r2SCAN+SOC run on TaIr₂(0 0 1) surface (I4₁/amd, no. 141), 12.0 Å thick film (remark: doubtful: it includes the strain energy of another functional's geometry) finished: surface energy σ = 3.27 J/m^2
HSE run on Ta2NbIn2Se6 (R32), (10-11) surface, 5.1 Å film (remark: doubtful: it includes the strain energy of another functional's geometry) finished: surface energy σ = 0.74 J/m^2
GGA-PBEsol run on vanadium digermanide(1 0 0) surface (I4/mmm, no. 139), 8.1 Å thick film finished: surface energy σ = 2.02 J/m^2
GAM run on ZrNbGa(1 0 0) surface (P4/nmm, no. 129), 7.6 Å thick film (remark: doubtful: it includes the strain energy of another functional's geometry) finished: surface energy σ = 2.37 J/m^2